Computed values

Q: What does PBEsol give for Zn_In in ordered In0.5Ga0.5Se (P-6m2, No. 187) (1 in 8) (remark: doubtful: the moment doesn't fit the electron count, so bands are partly filled on this k-mesh)?
A: The M_tot per cell is 0.538 μB and the maximum local spin moment is 0.023 μB.

Q: What does PBEsol give for the (100) surface of RbAuS (Cmcm) (13.2 Å film)?
A: The CBM depth below vacuum is 2.46 eV.

Q: What does PBEsol give for Y3Ga4AlN8 (C222, No. 21)?
A: The directionally averaged hole effective mass (harmonic mean) is 0.466 m₀.

Q: What does PW91 give for rhombohedral Sb (remark: doubtful)?
A: The electronic DOS in a window of about ±0.2 eV centered on the Fermi energy is 0.061 states/eV per atom.

Task: estimate the r2SCAN result for a (0001)-oriented surface of C40 CrSi2 (10.6 Å film) (remark: doubtful).
Answer: work function Φ 4.22 eV
Experiment gives CrSi2 (P6222) a work function of 3.9 eV (approximate mid-value of reported values).

Task: estimate the PBE result for neutral V_O (next to 4 Zr) in ordered Hf0.2Zr0.8O2 (I4/m, No. 87) (45-atom cell) (remark: doubtful).
Answer: theoretical largest gap near E_F 3.586 eV

Q: What does WC give for a (110)-oriented surface of RuAl2 (I4/mmm, No. 139) (4.4 Å film) (remark: doubtful: it includes the strain energy of another functional's geometry)?
A: The γ_surf is 1.97 J/m^2.

Task: estimate the PBEsol result for a (001)-oriented surface of CdBiS2Cl (Pnma, No. 62) (18.8 Å film).
Answer: ionization energy 5.05 eV

Task: estimate the PBE0@PBE result for a freestanding sheet of ordered InSe0.5S0.5 (C2/m, No. 12) (2 layers).
Answer: ionization energy 6.37 eV

Q: What does revTPSS give for neutral O_i in PbWO4 (C2/c, No. 15) (24-atom cell)?
A: The theoretical largest gap near E_F is 1.819 eV and the theoretical E_LUMO − E_HOMO is 0.658 eV.
In experiments on undoped PbWO4 (scheelite, I41/a), the band gap is 3.9 eV.

Task: estimate the PBEsol result for a (110)-oriented film of V2CB (about 8 Å thick ({100} on the underlying cubic axes), with Nb for the outermost V).
Answer: work function Φ 4.12 eV

Task: estimate the LDA result for CoAuCuIn (F-43m, No. 216).
Answer: electronic DOS in a window of about ±0.2 eV centered on the Fermi energy 0.706 states/eV per atom and average electron speed at the Fermi level 4.429 10⁵ m/s